Calculated properties

Calculations on the gas-phase ligand exchange SiCl4 + Al(N(CH3)2)3 → SiCl3N(CH3)2 + Al(N(CH3)2)2Cl with PBE0-D3(BJ)//ωB97X-D3(BJ) (remark: not checked against measurements) yield a ΔrH(298 K) of -73.0 kJ mol⁻¹.